| compound | space group | case | method | remark | result |
|---|---|---|---|---|---|
| dissociation of adsorbed CH3Cl into adsorbed CH3 and Cl on Mo/Si-terminated tetragonal MoSi2(110) | - | - | rev-vdW-DF2 | not checked against measurements | reaction energy relative to isolated adsorbed species, without coadsorbate interactions -1.15 eV |
| Ge(111), with one H on each top Ge atom | - | etch step (*Ge)GeCl3 + H(g) → *Ge• + GeHCl3(g) (H• breaking the last Ge-Ge back bond), 1.25 nm² cell | HSE06-D3(BJ)//r2SCAN+rVV10 with a CCSD(T) cluster correction | not checked against measurements | adsorption energy of the reactant in the initial state, negative when bound 0.00 eV |
| tetragonal N2TaTi | I41/amd | added Ga atom, ordered alloy, occupying one N site after displacing its N atom | r²SCAN | - | partial charge on gallium from Bader analysis -0.57 e; local magnetic moment on Ga 0 μB; relaxation volume 24.9 Å³; nearest Ga–N separation 1.81 Å |
| fluorite calcium fluoride | - | Au at an interstitial site (Au_i) | r2SCAN with HSE06 band edges | a lower state may be missing; the guest may have taken a host atom's site; such peaks were too low in GaN | free-to-bound emission peak (radiative hole capture, initial q = -1) 3.54 eV |
| m-zirconium dioxide | - | Mg–C complex (Mg_Zr–C_O), charge 0, spin 1, on the O site with 3 Zr at a mean 2.09 Å, about C1 symmetry, nucleus: Zr with 6 O at 2.11 to 2.20 Å and 1 C at 2.36 Å, 2.36 Å from the atom with the most spin | HSE | - | CQ(⁹¹Zr) -43.5 MHz; asymmetry parameter of the electric-field-gradient (EFG) tensor 0.28; ∫(ρ↑ − ρ↓) dV over the atom's Voronoi cell 0.096 electrons; PAW-sphere s spin population of the atom 0.016 electrons; integrated p spin density inside the atomic PAW sphere 0.006 electrons; d-orbital spin population in the atom's PAW sphere 0.055 electrons |
| elementary step SiFN(CH3)2* → N(CH3)2* + SiF* over silicon-terminated ZrSi2(021) indexed with c < a < b | - | - | rev-vdW-DF2 | not checked against measurements | reaction energy relative to isolated adsorbed species, without coadsorbate interactions -0.75 eV |
| amorphous Ga-Zn-O with Ga:Zn = 1:5 | - | O atom (bonded to 5 Zn at 2.00 to 2.31 Å), defect-free, melt-quenched sample 5 | HSE06 on r2SCAN geometries | such values missed their lab check; a learned potential made the glass | ¹⁷O QCC (C_Q) 4.66 MHz |
| HfZrO4 (HZO) | Pc | W–Mg complex (W_Hf–Mg_Hf), polar orthorhombic phase, Hf and Zr in alternate (001) planes, charge -2, spin 1, about C1 symmetry, nucleus: Mg with 6 O at 2.07 to 2.30 Å, part of the defect, 3.57 Å from the atom with the most spin | r2SCAN on HSE06 geometries | the isotropic part lacks core polarization | isotropic part of the ²⁵Mg hyperfine tensor -0.80 MHz; ²⁵Mg axial hyperfine parameter b (A∥ = a + 2b) -0.13 MHz |
| non-centrosymmetric orthorhombic Pca21 Hf0.5Zr0.5O2 with Se on 1.56% of the anion positions | - | zero pressure, single Hf16Zr16O63Se SQS realization, uniform (no nucleation or domain walls) switching via Pbcm with through-plane O displacement past the cations | GGA-PBEsol | the same calculation in r2SCAN+rVV10 missed its lab check; real films switch at far lower fields | homogeneous-switching coercive field from the path's steepest slope, forward 14.0 MV/cm; intrinsic coercive field from the maximum slope of the switching path, backward 14.6 MV/cm |
| amorphous In-Ga-Zn oxide (In:Ga:Zn = 1:3:2) | - | O atom (bonded to 1 In, 1 Ga and 2 Zn; 3.40 Å from the defect) at interstitial H (charge +1; as a hydroxyl; nearest metals Ga at 2.4 Å, Zn at 2.6 Å, Ga at 2.7 Å, Ga at 2.9 Å and Zn at 3.0 Å) | r²SCAN | not checked against measurements; a learned potential made the glass; without the cell's charged background, about 0.2 eV higher per unit of positive charge; with the core hole its sign may differ | ΔEB(O 1s, initial state) with respect to the pristine-film O average 0.48 eV; initial-state O 1s core-level binding energy shift relative to the same atom in the defect-free structure -0.01 eV |
| bare θ-TaN(0001), ending in Ta | - | surface Ta atom (bonded to 3 N, and to 2 C, O and Mo of the adsorbate; level with the adsorbate-free surface's top heavy atom) beside reacted Mo(CO)6 (split into C5MoO5 (on Ta) and CO (on Ta)), adsorption density 1.12 nm⁻² | RPBE ΔSCF on r2SCAN+rVV10 geometries | its lab check passed, but had no case like this; the surface is metastable, as it has a lower form; other products may be lower | Ta 4f7/2 BE shift from the substrate signal -0.14 eV |
| a-SiO2 surface at a coverage of 4.1 OH/nm² | - | band of the O-H stretch of OH bonded to Hf (one mode per cell) at the reacting site after the step (O)2HfCl2* + H2O → (O)2HfCl(OH)* + HCl (earlier: HfCl4 binds at O-H and loses Cl as HCl, then the grafted group loses Cl as HCl to another O-H), cell covering 1.5 square nanometres | HSE06-D3(BJ) | not checked against measurements; one small patch, and a learned potential made the glass; the product may have lower forms | IR band intensity per simulation cell (electric field along the surface normal) 84 km/mol |
| bare monoclinic HfO2(-111) | - | ordered monolayer of the phosphonic acid C7H9O3P (R-PO(OH)2 → RPO3H* + H*, R = benzyl, H* on a surface anion), 4.58 molecules per nm², 2 per cell | optB88-vdW on rev-vdW-DF2 geometries | this kind of calculation missed its lab check; such changes were mostly too negative; a proton has passed between the heads, so the equation gives their average form | ΔWF upon coating (vacuum-level offset, band bending not included) -1.19 eV |
| bixbyite-structure In2O3(111) fluorinated to 3.4 F per nm² | - | ligand transfer F* + AlCl(CH3)2 → CH3* + AlFCl(CH3), which hands CH3 to a top In atom (originally bonded to 3 O and 3 F; already with 1 CH3 in place of as many F), simulation cell with a 1.78 nm² cross-section parallel to the surface | HSE06-D3(BJ)//r2SCAN+rVV10 | not checked against measurements; the reagent may bind far more strongly at the surface's O | adsorption energy of the reactant in the initial state, negative when bound -2.48 eV |
| amorphous In-Ga oxide (In:Ga = 1:1) | - | O atom (bonded to 2 In and 1 Ga; 2.70 Å from the defect) at an O vacancy (charge 0; the missing O was bonded to 3 In and 1 Ga; nearest metals Ga at 1.6 Å, In at 2.1 Å, In at 2.6 Å, In at 2.6 Å and Ga at 3.6 Å) | r²SCAN | such values missed their lab check; a learned potential made the glass | ¹⁷O QCC (C_Q) 5.32 MHz; EFG tensor asymmetry 0.57 |
| the aqueous conversion of [Cr(C2H8N2)2(H2O)2]³⁺ (octahedral, quartet, ligand bound by 4 amine N) to [Cr(C2H9N2)2(OH)2(H2O)2]³⁺ (octahedral, quartet, ligand bound by 2 amine N, protonated at amine N ×2) | - | balanced by liquid water; ligand, in any protonation state: ethylenediamine | ωB97M-V/SMD//B3LYP-D4 with 12 explicit outer waters and a learned potential's vibrations | not checked against measurements; unsure by about 10 kJ/mol | standard ΔG at 25 °C 9.0 kJ mol⁻¹ |
| orthorhombic TiSi2 (titanium disilicide) | Cmcm | vacancy-mediated Ni diffusion, replacing titanium, paired with a titanium vacancy, with a < c < b | PBEsol on r2SCAN geometries | not checked against measurements | impurity–vacancy binding energy (positive if attractive) 0.10 eV |
| rutile tin dioxide | P42/mnm | substitutional La on the Sn site (La_Sn), charge state -1, free-carrier scattering neglected, defect concentration 1 × 10²⁰ cm⁻³ | PBEsol (partly with r2SCAN force constants) + T-matrix and Boltzmann transport | the same calculation in r2SCAN missed its lab check on dopants that give free carriers; the defect's scattering is probably a little low | mode-averaged phonon-defect scattering rate at ν = 1.5 THz 7.8 ns⁻¹; mode-averaged phonon-defect scattering rate at ν = 2 THz 47 ns⁻¹; mode-averaged phonon-defect scattering rate at ν = 3 THz 92 ns⁻¹; mode-averaged phonon-defect scattering rate at ν = 4 THz 100 ns⁻¹; mode-averaged phonon-defect scattering rate at ν = 6 THz 120 ns⁻¹; mode-averaged phonon-defect scattering rate at ν = 8 THz 76 ns⁻¹ |
| clean Si0.75Ge0.25(001) (2 × 1) | - | band of the Ge-H stretch of GeH3 bonded to Si (one mode per cell) at the reacting site after the step GeH4(g) → GeH3* + H* (at the two atoms of one dimer (bare Si and bare Si)), cell covering 2.4 square nanometres | r2SCAN+rVV10 | not checked against measurements; the product may have lower forms | IR band intensity per simulation cell (electric field along the surface normal) 34 km/mol |
| GaAs(110) with all Ga on-top sites singly occupied by OH and all As on-top sites by H | - | band of the symmetric C-H stretch of CH3 bonded to Si (3 modes per cell) at the reacting site after the step O-H* + SiMe3(NMe2) → O-SiMe3* + HNMe2, cell covering 1.4 square nanometres | rev-vdW-DF2 | the product may have lower forms | intensity-weighted centroid of the harmonic frequencies 2918 cm⁻¹ |
| Nb adatom on Mo(100) | - | - | r2SCAN+rVV10 | this method missed its lab check on barriers; the slab's magnetism may be an artefact | Ed (hopping, easiest direction) 1.019 eV; energy barrier for the exchange mechanism with a surface atom 1.559 eV |
| amorphous phase of In-Ga-Zn-O with 1:1:2 cation stoichiometry | - | Zn atom (bonded to 4 O at 1.90 to 2.05 Å), defect-free, melt-quenched sample 8 | HSE06 on r2SCAN geometries | such values missed their lab check; a learned potential made the glass | ⁶⁷Zn quadrupolar coupling constant C_Q 22.4 MHz |
| bare NiSi(010), in the setting Pnma, whose b is the shortest axis | - | I atom (bonded to Si of the surface) of reacted TiI4 (split into I2Ti (on Ni and Si), I (on Si) and I (on Ni)), coverage 0.89 per nm² | r2SCAN on r2SCAN+rVV10 geometries | the thin slab distorts; the surface is metastable, as it has a lower form; other products may be lower | initial-state Bader charge of I (no core hole) -0.42 e; Bader charge on core-ionised I, counting the hole's positive charge 0.01 e; change in adsorbate Bader electron population from the ground state to the core-hole state (overestimates electron transfer) 0.68 |
| gaseous allyl | - | name: allyl radical | binary-encounter-Bethe (BEB) theory on G0W0 levels//ωB97X-D3(BJ) | not checked against measurements | total electron-impact ionization cross section Q_ion(70 eV) 8.09 Å²; total electron-impact ionization cross section Q_ion(100 eV) 7.81 Å²; total electron-impact ionization cross section Q_ion(200 eV) 6.11 Å²; total electron-impact ionization cross section Q_ion(500 eV) 3.55 Å²; total electron-impact ionization cross section Q_ion(1000 eV) 2.14 Å² |
| gas-phase dissociative ionization e⁻ + Ti(CH2Ph)Cl3 → TiCl3⁺ + CH2Ph + 2 e⁻ | - | - | r2SCAN-D4//ωB97X-D3(BJ) | not checked against measurements | thermodynamic energy threshold E_thr at 0 K 10.58 eV |
| diamond cubic silicon | - | Te–Sb complex (Te_Si–Sb_Si), N↑ − N↓ equivalent to 0 μB at q = +1 and 1 μB at q = 0 | HSE | it has rearranged away from the named sites; depends on the cell's size; such values missed their lab check | E(q = +1, Req of q = 0) − E(q = +1, Req of q = +1) 0.03 eV; Huang–Rhys factor for lattice relaxation after the charge-state change 0 → +1, evaluated in charge state +1 1.6; effective vibrational energy ħΩ of the charge +1 state along the +1/0 configuration coordinate 21 meV; E(q = 0, Req of q = +1) − E(q = 0, Req of q = 0) 0.03 eV; Huang–Rhys factor for lattice relaxation after the charge-state change +1 → 0, evaluated in charge state 0 1.5; effective vibrational energy ħΩ of the charge 0 state along the +1/0 configuration coordinate 20 meV |
| amorphous Ga-Zn-O with Ga:Zn = 5:1 | - | O atom (bonded to 3 Ga; 3.53 Å from the defect) at interstitial H (charge -1; as H on metal; nearest metals Zn at 1.7 Å, Ga at 1.7 Å, Ga at 2.6 Å, Ga at 2.6 Å and Ga at 3.3 Å) | r²SCAN | not checked against measurements; a learned potential made the glass; usually not the lowest form at this charge; without the cell's charged background, about 0.2 eV higher per unit of positive charge; with the core hole its sign may differ | ΔEB(O 1s, initial state) with respect to the pristine-film O average -0.10 eV; initial-state O 1s core-level binding energy shift relative to the same atom in the defect-free structure 0.02 eV |
| amorphous phase of As2Se3 | - | reaction As-As + HCl → As-Cl + H-As of one molecule with one As-As bond, at one 2.5 Å bond picked as typical, with the attacked As bonded to 2 Se and 1 As, and the leaving As to 2 Se and 1 As at angles of 89° and 101° to the bond, at the transition state | r2SCAN+rVV10 | a learned potential made the glass; the highest of 2 saddles | Bader charge on the attacked As atom 0.66 e; q_Bader(leaving As) 0.53 e; Bader charge q of the Cl from the incoming molecule -0.54 e; atoms-in-molecules (AIM) net charge of the transferred hydrogen -0.13 e |
| orthorhombic Pca2_1 ZrO2:Sr (3.12% of cation sites) with compensating vacancies on 1.56% and additional uncompensated vacancies on 3.12% of the O sites | - | at zero stress, single quasirandom Zr31SrO61 supercell without domain walls, tensor axes: 1 long axis, 3 along P (P = 0 in fluorite) | r2SCAN+rVV10 | - | e33^clamped-ion 0.59 C/m2; internal-strain term of e33 -2.48 C/m2; clamped-ion elastic stiffness constant c33 401 GPa |
| wurtzite aluminum nitride | - | S–S complex (S_N–S_N), charge -1, spin 1/2, about Cs symmetry, nucleus: S with 4 Al at 2.21 to 2.37 Å, part of the defect, 3.35 Å from the atom with the most spin | PBEsol on HSE06 geometries | - | ³³S nuclear quadrupole coupling constant 2.85 MHz; ∫(ρ↑ − ρ↓) dV over the atom's Voronoi cell 0.001 electrons |
| AuAl2 | Fm-3m | Cr on Au's site, rich limits set by the pure elements or spontaneous vacancies, ignoring other compounds | optB86b-vdW on r2SCAN geometries | not checked against measurements | defect formation energy of dissolved Cr, Au-rich chemical potentials, bulk Cr reference 3.01 eV; defect formation energy of dissolved Cr, Al-rich chemical potentials, bulk Cr reference 1.69 eV |
| hydroxylated α-Al2O3(0001) slab bearing 15.3 bridging OH per square nanometer of surface | - | band of the O-H stretch of OH bonded to two Al (mixed with the O-H stretch of weakly hydrogen-bonded OH bonded to two Al; one mode per cell) at the reacting site before the step O-H* + (O)2MoF4* → (O)3MoF3* + HF (earlier: MoF6 binds at O-H and loses F as HF, then the grafted group loses F as HF to another O-H), cell covering 1.4 square nanometres | r2SCAN+rVV10 | not checked against measurements | IR band intensity per simulation cell (electric field along the surface normal) 2.3 km/mol |